First-principles data

According to ωB97M(2) with measured sublimation enthalpies and rev-vdW-DF2's formation energy of the solid, the reaction 2 Ni(CO)4(g) + 3/2 [Al(CH3)3]2(g) → Ni2Al3(s) + 9/2 C2H6(g) + 8 CO(g) (remark: the same calculation in ωB97M-V missed its lab check) has a reaction enthalpy at 298 K of 4.11 eV.
At the RPBE//r2SCAN+rVV10 level, the reaction O(g) → O(surface) on ZrN(100) surface carrying 2.4 adsorbed oxygen atoms per nm², with no adsorbates beforehand (0.84 nm² supercell) (remark: not checked against measurements; a rebuilt layer, which a real surface needn't reach) shows a mean reaction energy (from zero up to this coverage) of -5.98 eV.
At the RPBE//rev-vdW-DF2 level, SiH₂Cl₂* → SiH₂Cl* + Cl* on Si-terminated IrSi(011) (b < a < c) with 5.1 F nm⁻² preadsorbed (supercell area of 1.57 nm²) (remark: not checked against measurements; it may split as it lands) shows a reaction energy (each species adsorbed separately) of 0.25 eV.
At the DFT-r2SCAN level, an interstitial Ir atom in hydrogenated amorphous silicon containing 10 at.% hydrogen (q = -1, average of the lowest-energy sites of the cells) (remark: this method missed its lab check; a learned potential made the glass) shows a distance from Ir to its nearest atom of 2.28 Å.
At the HISS level, a scandium-for-silicon substitution paired with interstitial carbon (Sc(Si)–Cᵢ) in 4H-SiC (P6₃mc) (Si_k site, net magnetic moment 0 μB when the charge is +1 and 1 μB when it is 0) (remark: a lower electronic state was found; such values missed their lab check) shows a vertical emission energy if radiative (electron capture at charge +1) of 1.07 eV, a vertical photoionization energy (electron release from charge 0) of 2.70 eV, a vertical emission energy if radiative (hole capture at charge 0) of 0.98 eV and a vertical photoionization energy (hole release from charge +1) of 2.61 eV.
According to rev-vdW-DF2, the band of the antisymmetric N-C stretch of CH3 bonded to N (mixed with the rock of CH3 bonded to N; the higher in wavenumber of 2 such; 2 modes per cell) at the reacting site after the step O-Mo(NMe2)3* → O-MoH(NMe2)2* + MeN=CH2 (earlier: Mo(NMe2)4 binds at O-H and loses NMe2 as HNMe2) on α-cristobalite SiO2(101) with 4.9 single silanols per nm² (1.6 nm² cell) (remark: such values missed their lab check in r2SCAN+rVV10; the product may have lower forms) has a harmonic wavenumber (intensity-weighted mean) of 1149 cm-1.
According to DFT-PBEsol, the 8-formula-unit perovskite BaZrO₃ cell containing 1 In and 1 Nb in place of Zr atoms (zero-stress geometry in P-1, lowest-energy atomic arrangement found, axes chosen so that apc ≤ bpc ≤ cpc) (remark: the same calculation in PBEsol on the r2SCAN+rVV10 structure missed its lab check; its symmetry isn't settled) has an optical permittivity along a of 4.97, an optical permittivity along b of 4.95 and an optical permittivity along c of 5.00.
At the DFT-r2SCAN level, a chlorine interstitial (Clᵢ) in Ta₂C (P-3m1) (ground-state site, Cl displaces host C from its site, 6-fold Ta coordination, ejected C off the lattice, Cl from gaseous Cl₂) (remark: not checked against measurements; the lowest interstitial has a host atom off its site, which may take a high barrier to reach; in the undisturbed crystal it would dissolve less, bind to vacancies more strongly and perhaps move faster) shows a solution energy (without zero-point energy) of 4.68 eV and a solution energy (with zero-point energy) of 4.73 eV.
At the RPBE//r2SCAN+rVV10 level, the etch step *Ti + *OH + HF(g) → *Ti-F + H2O(g) (HF turning OH into H2O; once the site has reacted with 1 HF) on bare rutile TiO2(110) (1.15 nm² cell) (remark: not checked against measurements; a better way to the gas may need less; no saddle was found; sensitive to the slab's thickness) shows an overall barrier (largest rise from any state to a later one, desorption included) of 0.74 eV.
According to r2SCAN+rVV10//rev-vdW-DF2, SiH₃Cl on (010)-oriented ScSi with a mixed Sc/Si terminating layer (crystal axes chosen so that c < a < b) (remark: the same calculation in rev-vdW-DF2 missed its lab check; some starts fell apart, so it may be short-lived) has an adsorption energy (negative if bound) of -1.30 eV and a formation energy (against SiH4(g), HCl(g) and H2(g)) of -2.09 eV.
At the ωB97X-D3(BJ) level, gaseous Co(acac)(CO)⁻ (doublet, anion of: (acetylacetonato)(carbonyl)cobalt) shows a Hirshfeld charge on the Co atom of -0.06 e, a Hirshfeld charge on the acetylacetonato ligand of -0.51 e, a Hirshfeld charge on the carbonyl ligand of -0.43 e, a Hirshfeld spin population on the Co atom of 1.39, a Hirshfeld spin population on the acetylacetonato ligand of 0.02 and a Hirshfeld spin population on the carbonyl ligand of -0.41.
At the HISS + one-dimensional multiphonon theory with HSE06 coupling level, a silicon-for-hafnium substitution paired with a tungsten-for-hafnium substitution (Si(Hf)–W(Hf)) in monoclinic HfO₂ (total magnetic moment 1 μB for q = +1 and 2 μB for q = 0, metastable configuration at q = +1) (remark: other routes probably dominate; such values missed their lab check badly, and real capture can be far faster) shows a direct multiphonon capture cross-section at 300 K (electron capture at charge +1) of 2.1e-24 cm².
According to RPBE at r2SCAN's lattice, O on As's site next to interstitial H in zinc-blende GaAs (F-43m) (charge +2, Cs symmetry, local vibrational mode: the 3rd highest of 5, a bend or wag of H across its bond to O) has a harmonic wavenumber (64-site cell, one k-point) of 552 cm-1.
According to TASK, near-interfacial nitrogen vacancy in the Si₃N₄/Si(111) system (at a depth of 1.2 Å in amorphous Si₃N₄ from interface 1, 3-fold coordinated by Si) (remark: one site in one model; one charge is only metastable; the same calculation in HSE06 missed its lab check) has a transition level above valence band of Si (0/-1) of -0.22 eV.
At the DFT-r2SCAN level, α-Ga2O3 (R-3c) with Hf on 1.56% of the Ga sites (6.5×10²⁰ cm⁻³) (periodic array of neutral dopants, at the undoped r2SCAN lattice, no spin-orbit coupling) (remark: not checked against measurements) shows a mean energy of the Hf d level in the conduction band (above the valence band edge) of 6.08 eV, a bottom of the Hf d level in the conduction band (above the valence band edge) of 5.90 eV, a top of the Hf d level in the conduction band (above the valence band edge) of 6.24 eV, a filling of the Hf d level in the conduction band of 0.0 % and a share on Hf of the Hf d level in the conduction band of 54 %.
According to binary-encounter-Bethe (BEB) theory on G0W0 levels//ωB97X-D3(BJ), gaseous Mn(MeCp)(CO) (name: carbonyl(methylcyclopentadienyl)manganese) (remark: not checked against measurements) has a total electron-impact ionization cross section at 8 eV of 0.197 Å², a total electron-impact ionization cross section at 10 eV of 0.907 Å², a total electron-impact ionization cross section at 12 eV of 1.87 Å², a total electron-impact ionization cross section at 15 eV of 3.83 Å², a total electron-impact ionization cross section at 20 eV of 8.29 Å² and a total electron-impact ionization cross section at 30 eV of 14.9 Å².